[PET-OMat-S (machine-learned potential)] CGaMo2 MAX phase, uniaxially strained by +2% along [1-100]: lowest q = 0 optical phonon frequency ν_opt (minus sign if imaginary) = 74.22 cm^-1
[PBEsol] scandium indium gallium nitride (ScInGaN3) (P3m1, #156), pressure: 3 GPa: lowest q = 0 optical phonon frequency ν_opt (minus sign if imaginary) = 115.4 cm^-1, average κL at room temperature = 7.404 W m⁻¹ K⁻¹, κph(300 K) perpendicular to the c axis = 7.691 W m⁻¹ K⁻¹, lattice thermal conductivity in the c direction at room temperature = 6.830 W m⁻¹ K⁻¹, mean κ_lat of the monoisotopic crystal at room temperature = 7.422 W m⁻¹ K⁻¹
[PET-MAD-S 1.6 (machine-learned potential)] Ag2AlAsS4 (P1), +1.6% biaxial strain in the (001) plane: lowest q = 0 optical phonon frequency ν_opt (minus sign if imaginary) = 20.38 cm^-1
[r2SCAN+D3(BJ)] S2Sb2Se (R-3m, #166), pressure: 2 GPa: lowest q = 0 optical phonon frequency ν_opt (minus sign if imaginary) = 59.58 cm^-1
[r2SCAN] Hf-Ti-Cu compound HfTiCu (I4mm, #107), uniaxially strained by -3% along [100]: lowest q = 0 optical phonon frequency ν_opt (minus sign if imaginary) = 138.8 cm^-1
[MACE-MPA-0 (machine-learned potential)] Al6As2P3Sb (Cm, #8), keeping the Ga6P3SbAs2 lattice: lowest q = 0 optical phonon frequency ν_opt (minus sign if imaginary) = 67.51 cm^-1
[PBEsol] barium lanthanum nickel phosphide (BaLaNi2P2) (P-3m1, #164): lowest q = 0 optical phonon frequency ν_opt (minus sign if imaginary) = 75.25 cm^-1
[HSE06] CdIn2SiO6 (R-3): lowest q = 0 optical phonon frequency ν_opt (minus sign if imaginary) = 99.38 cm^-1
[HSE06] rubidium sodium phosphide (RbNa2P) (Pmmn, #59): lowest q = 0 optical phonon frequency ν_opt (minus sign if imaginary) = 51.39 cm^-1
[rVV10] hafnium diselenide (P63mc, #186): lowest q = 0 optical phonon frequency ν_opt (minus sign if imaginary) = 16.46 cm^-1
[PBEsol] Pb4SSe2Te (P2/m), +1.6% biaxial strain in the (001) plane, other dimensions held: lowest q = 0 optical phonon frequency ν_opt (minus sign if imaginary) = -44.25 cm^-1
[r2SCAN] wurtzite-kesterite silver zinc tin sulfide, (001)-plane biaxial strain: +0.75%: lowest q = 0 optical phonon frequency ν_opt (minus sign if imaginary) = 34.92 cm^-1
[PBEsol] ordered HgSe0.6Te0.4 (R3m, #160), keeping the Cd5Se3Te2 lattice: lowest q = 0 optical phonon frequency ν_opt (minus sign if imaginary) = 14.20 cm^-1
[PBEsol] FHHgO (Pnma, #62) (remark: doubtful: two programs disagree under PBEsol): lowest q = 0 optical phonon frequency ν_opt (minus sign if imaginary) = -96.02 cm^-1
[PBEsol] gold bismuth fluoride (Au5BiF8) (C2/m, #12): lowest q = 0 optical phonon frequency ν_opt (minus sign if imaginary) = -56.44 cm^-1
[PET-OMat-S (machine-learned potential)] calcium cobalt fluoride (CaCoF6) (R-3m, #166), keeping the BaCoF6 lattice: lowest q = 0 optical phonon frequency ν_opt (minus sign if imaginary) = -122.8 cm^-1